Computed values

## otherwise H-covered Si(001)-2×1, reaction Si2H6(g) → SiH3* + SiH3* (dissociative adsorption) at the two atoms of one dimer (bare Ge and bare Ge), 2.36 nm² cell
ωB97M-V//r²SCAN+rVV10 results
remark: r2SCAN+rVV10 missed its lab check on barriers
transition-state energy relative to the adsorbed state: 1.00 eV
relative energy of the transition state (zero = separated reactants): 0.46 eV
reverse reaction barrier: 2.88 eV
maximum uphill energy along the reaction pathway, from any state to any later one: 1.00 eV